First-principles data

hexagonal BaGa₅ (P6/mmm, no. 191) was studied in OFR2, where its formation enthalpy equals -0.3 eV atom⁻¹.
Within RPA@r2SCAN, Ti2S3Te (P3m1) (remark: doubtful: it includes the strain energy of another functional's geometry) is found to have a formation enthalpy of -1.3 eV atom⁻¹.
Within r2SCAN+SOC, tetragonal RuPt₂RhAl₂ (P4̄m2, no. 115) is found to have a formation enthalpy of -0.2 eV atom⁻¹.
SnGe5Si2 (P3m1) was studied in r²SCAN, where its formation enthalpy equals 0.1 eV atom⁻¹.
Within RPA@r2SCAN, tetragonal CaPdGeSi₂ (I4mm, no. 107) is found to have a formation enthalpy of -0.4 eV atom⁻¹.
Pb4CdSnSe6 (P-3m1) was studied in PET-MAD-S 1.6 (machine-learned potential), where its formation enthalpy equals -0.6 eV atom⁻¹.
monoclinic Li₂MgHfSe₄ (P2/m, no. 10) was studied in HSE06, where its formation enthalpy equals -1.5 eV atom⁻¹.
Rh4AlGaSi4 (C2/m) was studied in HSE06, where its formation enthalpy equals -0.8 eV atom⁻¹.
triclinic ZnGaAlSO₃ (P1, no. 1) was studied in HSE06, where its formation enthalpy equals -1.9 eV atom⁻¹.
tetragonal AgCu₂VSe₄ (P4̄2m, no. 111) was studied in BLYP, where its formation enthalpy equals -0.5 eV atom⁻¹.
Within r²SCAN, Sn4SSe2Te (Cmmm) is found to have a formation enthalpy of -0.4 eV atom⁻¹.
orthorhombic Hf₂ZrGa₃ (Cmmm, no. 65) was studied in PBEsol, where its formation enthalpy equals -0.5 eV atom⁻¹.
Within optB88-vdW, rhombohedral Na₂AgRhCl₆ (R3, no. 146) (remark: doubtful: it includes the strain energy of another functional's geometry) is found to have a formation enthalpy of -1.3 eV atom⁻¹.
Within r²SCAN, tetragonal Ge₁₃C (I4̄m2, no. 119) is found to have a formation enthalpy of 0.2 eV atom⁻¹.
Within vdW-DF-cx, trigonal TiSi₅C₆ (P3m1, no. 156) (remark: doubtful: it includes the strain energy of another functional's geometry) is found to have a formation enthalpy of -0.2 eV atom⁻¹.
Within r²SCAN, NbV2Si6 (C222) is found to have a formation enthalpy of -0.5 eV atom⁻¹.
Within r²SCAN, tetragonal Cs₂PbBr₃I (I4mm, no. 107) is found to have a formation enthalpy of -1.7 eV atom⁻¹.
Within TM, monoclinic CsRbSn₂O₃ (C2, no. 5) (remark: doubtful: it includes the strain energy of another functional's geometry) is found to have a formation enthalpy of -1.5 eV atom⁻¹.
trigonal Sc₂HfPt₂ (P3̄m1, no. 164) was studied in PET-MAD-S 1.6 (machine-learned potential), where its formation enthalpy equals -1.1 eV atom⁻¹.
Within PET-MAD-S 1.6+D3(BJ) (machine-learned potential), KAsTe2 (R3m) is found to have a formation enthalpy of -0.5 eV atom⁻¹.
rhombohedral MgCdPd₃Si (R3m, no. 160) was studied in MACE-MPA-0 (machine-learned potential), where its formation enthalpy equals -0.6 eV atom⁻¹.
Within PBEsol, tetragonal YBiO₂F₂ (P4̄m2, no. 115) is found to have a formation enthalpy of -2.9 eV atom⁻¹.
Within PBEsol, monoclinic CsTaOBr₂Cl₂ (C2, no. 5) is found to have a formation enthalpy of -1.8 eV atom⁻¹.
Within SevenNet-l3i5 (machine-learned potential), rhombohedral Ti₂GaS (R3m, no. 160) is found to have a formation enthalpy of -0.9 eV atom⁻¹.